First-principles data

PET-OMat-S (machine-learned potential) gives a V(Ca)[0] center (13-fold site) in intermetallic Ca3Mg2Ag (P4/mmm, no. 123) (24-atom supercell, referenced to the pure elements) a formation energy E_f of 1.0 eV.

HSE06+SOC predicts that a V(Cl)[0] center in LiCl (lithium chloride) (P63/mmc, no. 194) (cell size N_atoms = 48) has a theoretical largest spacing between adjacent energy levels near the Fermi level of 4.604 eV, a theoretical electronic gap between occupied and empty levels of 1.564 eV, a total spin moment m_s of the cell of 1 Bohr magnetons and a highest spin magnetic moment among all atomic sites of 0.009 Bohr magnetons. In experiments on undoped LiCl (NaCl structure, Fm-3m), the band gap is 9.4 eV.

r2SCAN meta-GGA predicts that the (111) facet of Hf2Co6B (hafnium cobalt boride) (Fm-3m, no. 225) (12.9 Å thick film) has a mean nearest-neighbor separation of 2.101 Å, a film thickness t from the outermost nuclear positions of 10.94 Å and a minimum interatomic distance of 1.942 Å.

DFT (PBEsol) predicts that intermetallic Ta5Ni8 (R-3m, no. 166) has a theoretical E_g of 0.0 eV.

SevenNet-l3i5+D3(BJ) (machine-learned potential) predicts that a Pb(In) center in ZnInAlTe4 (zinc indium aluminum telluride) (I-4, no. 82) (1/8 substitution) has a substitution energy of 0.6 eV.

DFT (PBEsol) gives intermetallic CoNi3 (R-3m, no. 166) a DOS within ~0.4 eV of E_F of 1.375 states/eV per atom, a degree of spin polarisation around E_F of -72.57 %, a G_VRH of 114.7 GPa, an E_VRH of 295.9 GPa, a highest spin magnetic moment among all atomic sites of 1.687 Bohr magnetons and a ν (Hill average) of 0.290. Experimentally, CoNi3 (Fm-3m) has an ordered moment of 1.9 μB (for Co, neutron diffraction).

r2SCAN+rVV10 predicts that the (110) intermetallic Sc5Pd4Zn surface (P4/mmm, no. 123) (6.9 Å thick film) has a DOS within ~0.2 eV of E_F of 0.772 states/eV per atom.

vdW-DF2 gives a Co(Mo)[0] center (site 1 of 2) in intermetallic MoRuRhCo (Pm, no. 6) (cell size N_atoms = 32) a DOS within ~0.4 eV of E_F of 0.945 states/eV per atom, a degree of spin polarisation around E_F of -0.08 %, a total spin moment m_s of the cell of 5.626 Bohr magnetons and a highest spin magnetic moment among all atomic sites of 1.502 Bohr magnetons.

HSE06 hybrid DFT predicts that a neutral H interstitial in La6UO12 (R-3) (38-atom cell, from the pure elements) (remark: doubtful: it includes the strain energy of another functional's geometry) has a formation energy E_f of 0.1 eV.

r2SCAN meta-GGA gives the (11-20) facet of LaIrGe (lanthanum iridium germanide) (P63/mmc, no. 194) (4.3 Å thick film) a theoretical E_g of 0.0 eV. In the lab, bulk LaIrGe (tI12 (LaPtSi), I41md) shows a band gap of 0 eV (a metal, no gap).

r2SCAN meta-GGA gives Pd5CuAs (palladium copper arsenide) (P4/mmm, no. 123) a DOS within ~0.4 eV of E_F of 0.562 states/eV per atom.

DFT (PBEsol) predicts that a Sn(In) center in intermetallic Mg2Rh3In (P4/mmm, no. 123) (1/4 substitution) has a substitution energy of -0.6 eV.

r2SCAN meta-GGA predicts that Fe substituting for V (site 3 of 3) in Ta4V3Rh (P4/mmm) (1 in 12) has a DOS within ~0.4 eV of E_F of 0.972 states/eV per atom.

r2SCAN meta-GGA gives the (010) surface of InGaBP3 (Cm) (5.5 Å film) a valence band maximum below the vacuum level of 5.4 eV.

BEEF-vdW gives a Pb(Ga) center in Na3GaF6 (sodium gallium fluoride) (R-3, no. 148) (1/4 substitution) a total spin moment m_s of the cell of 1 Bohr magnetons and a highest spin magnetic moment among all atomic sites of 0.340 Bohr magnetons.

r2SCAN+D3(BJ) gives the (11-20) MgSc4C2S surface (P-6m2, no. 187) (8.4 Å thick film) a WF of 3.2 eV.

DFT-LDA gives the (0001) surface of PtAu2 (P-3m1) (14.1 Å film) (remark: doubtful: it includes the strain energy of another functional's geometry) a surface energy γ of 1.4 J/m².

HSE12s gives Nb2NiGe2 (C2/m) a DOS within ~0.2 eV of E_F of 0.188 states/eV per atom.

HSE06 hybrid DFT predicts that MoCoGa (F-43m) has a theoretical E_g^dir of 0.319 eV and a m_h* (harmonic average over directions) of 0.083 m0.

DFT (PBEsol) predicts that K2TlSbCl6 (R3, no. 146) has a unit-cell edge length a of 7.624 Å and a length of lattice vector c of 19.54 Å.

HSE06 hybrid DFT gives the (100) facet of BeZnS2 (beryllium zinc sulfide) (Pna21, no. 33) (12.4 Å thick film) a CBM depth below vacuum of 2.6 eV.

HISS predicts that the (101) Ba3In2O4S2 surface (I4/mmm, no. 139) (8.4 Å thick film) has a CBM depth below vacuum of 3.4 eV.

DFT (PBEsol) predicts that the (11-20) Hf2PbC MAX phase surface (5.0 Å thick film) has a DOS within ~0.2 eV of E_F of 0.722 states/eV per atom.

HSE06 hybrid DFT gives a neutral Ge vacancy (site 1 of 3) in SrGe2 (Pnma) (24-atom cell) a theoretical largest spacing between adjacent energy levels near the Fermi level of 0.303 eV and a theoretical electronic gap between occupied and empty levels of 0.303 eV.

DFT (PBEsol) gives the (100) Ho2SbO2 surface (I4/mmm, no. 139) (3.8 Å thick film) (remark: doubtful) a degree of spin polarisation around E_F of -51.74 %.

PET-OMat-S (machine-learned potential) predicts that the (100) intermetallic Zr2AuAl2 surface (P4/mbm, no. 127) (19.7 Å thick film) has a surface energy γ of 1.7 J/m².

GAM predicts that a Pt(Ir) center in intermetallic Hf2IrAl3 (P63/mmc, no. 194) (1/6 substitution) has a substitution energy of -0.1 eV.

r2SCAN+D3(BJ)-ATM predicts that Sc3InS (Pm-3m) has a DOS within ~0.4 eV of E_F of 0.579 states/eV per atom.

r2SCAN meta-GGA gives a V(Mg)[0] center in ordered Ba1.5Ca0.5Mg (P4/mmm, no. 123) (cell size N_atoms = 24) a mean outward NN displacement Δr around the defect of 0.010 Å and a maximum host-atom displacement of 0.082 Å.

HSE06 hybrid DFT predicts that the (11-20) facet of Sc4InBiN2 (scandium indium bismuth nitride) (P-6m2, no. 187) (4.9 Å thick film) has a theoretical E_g of 0.0 eV.

MS0 predicts that CaInN (calcium indium nitride) (P4/nmm, no. 129) (remark: doubtful: it includes the strain energy of another functional's geometry) has a formation enthalpy of -0.6 eV atom⁻¹.

N12 gives a Zn(Co) center in intermetallic Ir2CoNi (I4/mmm, no. 139) (x_Zn = 20%) (remark: doubtful) a total spin moment m_s of the cell of 0.004 Bohr magnetons.